{"compound": "wurtzite AlN doped with 16.7% Sc on the cation sites", "system": "biaxially strained (0%) (0001) film, single Al₄₀Sc₈N₄₈ SQS, coherent polarization reversal through the layered hexagonal phase", "method": "LDA", "remark": "not checked against measurements", "switching barrier [meV per formula unit]": 289.0, "energy of the reversed state relative to the start, with the dopants left in place [meV per formula unit]": 0.9}
{"compound": "polar orthorhombic (Pca21) ZrO₂ with La on 6.25% of the cation sites and compensating vacancies on 1.56% of the O sites, with the dopants filling adjacent cation planes in turn, normal to the polar phase's b axis", "system": "Zr₃₀La₂O₆₃ cell at zero stress, coherent polarization reversal along the Pbcm pathway, O ions moving across the cation planes", "method": "LDA", "remark": "not checked against measurements", "switching barrier [meV per formula unit]": 132.3, "energy of the reversed state relative to the start, with the dopants left in place [meV per formula unit]": -0.2, "spontaneous polarization (half the charge switched along c) [μC/cm²]": 66.1}
{"compound": "Ti-doped polar orthorhombic Hf₀.₅Zr₀.₅O₂ (Pca2₁) with Ti on 9.38% of cation sites", "system": "fully relaxed, one Zr₁₅Hf₁₄Ti₃O₆₄ SQS, lowest unconstrained polarization switching pathway found for 32 f.u.", "method": "r2SCAN+rVV10", "remark": "not checked against measurements; may be too low; the saddle is unconfirmed", "switching barrier [meV per formula unit]": 32.3}
{"compound": "polar orthorhombic (Pca21) ZrO₂ with Sb on 18.8% of the cation sites and compensating vacancies on 4.69% of the O sites", "system": "fully relaxed, one Zr₂₆Sb₆O₆₁ SQS, lowest unconstrained polarization switching pathway found for 32 f.u.", "method": "HSE06 on r2SCAN+rVV10 geometries", "remark": "not checked against measurements", "switching barrier [meV per formula unit]": 81.3}
{"compound": "HfO₂ (polar orthorhombic, No. 29) doped with La on 3.12% of cation sites and F on 1.56% of anion sites", "system": "fully relaxed, one Hf₃₁LaO₆₃F SQS, lowest unconstrained polarization switching pathway found for 32 f.u.", "method": "r²SCAN", "remark": "not checked against measurements", "switching barrier [meV per formula unit]": 64.3}
{"compound": "polar orthorhombic (Pca21) Hf₀.₅Zr₀.₅O₂ with Al on 6.25% of the cation sites and compensating vacancies on 1.56% of the O sites", "system": "(001)-oriented film at 0% epitaxial strain, biaxial, one Hf₁₅Zr₁₅Al₂O₆₃ special quasirandom structure, uniform switching in which polar layers become spacers and vice versa", "method": "r2SCAN+rVV10", "remark": "not checked against measurements", "switching barrier [meV per formula unit]": 35.8, "energy of the reversed state relative to the start, with the dopants left in place [meV per formula unit]": 22.2, "spontaneous polarization (half the charge switched along c) [μC/cm²]": 42.0}
{"compound": "Pca21-phase HfO₂ doped with 3.12% La and 3.12% Gd (cation-site basis) and containing 1.56% compensating O vacancies (O-site basis)", "system": "zero stress, one Hf₃₀LaGdO₆₃ SQS supercell, coherent switching path through the t-phase", "method": "PBEsol", "remark": "not checked against measurements; the tetragonal structure is distorted", "switching barrier [meV per formula unit]": 61.9, "energy of the reversed state relative to the start, with the dopants left in place [meV per formula unit]": 28.5, "spontaneous polarization (half the charge switched along c) [μC/cm²]": 48.9}
{"compound": "wurtzite GaN with Zn on 8.33% of the cation sites and Zr on 8.33% of the cation sites", "system": "stress-free, one quasi-random Ga40Zn4Zr4N48 cell, uniform polarization reversal through the layered hexagonal structure", "method": "HSE06 on r2SCAN+rVV10 geometries", "remark": "not checked against measurements", "switching barrier [meV per formula unit]": 361.8}
{"compound": "Si-doped, O-deficient polar orthorhombic Pca2_1 ZrO₂ with Si on 6.25% of cation sites and uncompensated vacancies on 1.56% of O sites", "system": "fully relaxed, one Zr₃₀Si₂O₆₃ SQS, uniform shift-across (SA) switching path through Pbcm, O passing through the cation planes", "method": "PBEsol", "remark": "not checked against measurements", "switching barrier [meV per formula unit]": 149.2, "energy of the reversed state relative to the start, with the dopants left in place [meV per formula unit]": 19.1, "spontaneous polarization (half the charge switched along c) [μC/cm²]": 75.6}
{"compound": "wurtzite Al₀.₇₅Sc₀.₂₅N doped with 8.33% Y on the cation sites", "system": "(0001) film, in-plane biaxial strain +1%, a single quasi-random Al₃₂Sc₁₂Y₄N₄₈ configuration, best (lowest) unconstrained path found for reversing P in 48 f.u.", "method": "HSE06 on r2SCAN+rVV10 geometries", "remark": "not checked against measurements", "switching barrier [meV per formula unit]": 56.6}
{"compound": "W-substituted orthorhombic Pca2_1 HfO₂ (W on 6.25% of cation sites) compensated by vacancies on 3.12% of cation sites", "system": "all stresses relaxed to zero, one SQS model Hf₂₉W₂O₆₄, homogeneous (not domain-wall) switching with polar and spacer layers swapped", "method": "PBEsol", "remark": "not checked against measurements", "switching barrier [meV per formula unit]": 77.1, "energy of the reversed state relative to the start, with the dopants left in place [meV per formula unit]": 7.1, "spontaneous polarization (half the charge switched along c) [μC/cm²]": 56.3}
{"compound": "polar orthorhombic (Pca21) ZrO2 with Ti on 6.25% of the cation sites", "system": "(001) film at 0% biaxial strain, one quasi-random Zr30Ti2O64 cell, uniform polarization reversal through the tetragonal structure", "method": "r²SCAN", "remark": "not checked against measurements", "switching barrier [meV per formula unit]": 39.0, "energy of the reversed state relative to the start, with the dopants left in place [meV per formula unit]": 3.1, "spontaneous polarization (half the charge switched along c) [μC/cm²]": 49.0}